{"formula": "gaseous AlMe(OH)", "case": "name: hydroxo(methyl)aluminium", "xc": "ωB97M-V//ωB97X-D3(BJ)", "Al 3s share of the extra electron's orbital in the relaxed anion [%]": 38, "Al 3p share of the extra electron's orbital in the relaxed anion [%]": 29, "C 2p share of the extra electron's orbital in the relaxed anion [%]": 9, "O 2p share of the extra electron's orbital in the relaxed anion [%]": 6, "share of the extra electron's orbital in the relaxed anion that lies outside the free atoms' occupied shells [%]": 11, "root-mean-square radius of the extra electron's orbital in the relaxed anion [Å]": 2.2}
{"formula": "gaseous AlCl2(NEt2)", "case": "name: dichloro(diethylamido)aluminium", "xc": "ωB97M-V//ωB97X-D3(BJ)", "Al 3s share of the extra electron's orbital in the relaxed anion [%]": 32, "Al 3p share of the extra electron's orbital in the relaxed anion [%]": 32, "Cl 3p share of the extra electron's orbital in the relaxed anion [%]": 14, "N 2p share of the extra electron's orbital in the relaxed anion [%]": 8, "share of the extra electron's orbital in the relaxed anion that lies outside the free atoms' occupied shells [%]": 8, "root-mean-square radius of the extra electron's orbital in the relaxed anion [Å]": 2.1}
{"formula": "gaseous AlMe(NCO)", "case": "name: (isocyanato)(methyl)aluminium", "xc": "ωB97M-V//ωB97X-D3(BJ)", "Al 3s share of the extra electron's orbital in the relaxed anion [%]": 40, "Al 3p share of the extra electron's orbital in the relaxed anion [%]": 31, "C 2p share of the extra electron's orbital in the relaxed anion [%]": 13, "share of the extra electron's orbital in the relaxed anion that lies outside the free atoms' occupied shells [%]": 7, "root-mean-square radius of the extra electron's orbital in the relaxed anion [Å]": 2.1}
{"formula": "gaseous Al(O)Me", "case": "name: methyloxoaluminium", "xc": "ωB97M-V//ωB97X-D3(BJ)", "Al 3s share of the extra electron's orbital in the relaxed anion [%]": 31, "Al 3p share of the extra electron's orbital in the relaxed anion [%]": 25, "O 2p share of the extra electron's orbital in the relaxed anion [%]": 15, "C 2p share of the extra electron's orbital in the relaxed anion [%]": 7, "C 2s share of the extra electron's orbital in the relaxed anion [%]": 4, "share of the extra electron's orbital in the relaxed anion that lies outside the free atoms' occupied shells [%]": 16}